Simulation summary

According to r2SCAN+rVV10, the reaction Ge-Se + CH3OH → Ge-OCH3 + H-Se of one molecule with one Ge-Se bond in GeSe glass (at one 2.4 Å bond picked as typical, with the attacked Ge bonded to 2 Se and 2 Ge, and the leaving Se to 2 Ge at an angle of 96° to the bond, in the product) (remark: a learned potential made the glass; the search may have missed a lower form) has a net atomic charge on the attacked Ge (Bader) of 0.82 e, a net atomic charge of the leaving Se from Bader analysis of -0.18 e, a Bader charge on the O atom of the molecule of -1.18 e and a Bader charge of the transferred hydrogen of -0.07 e.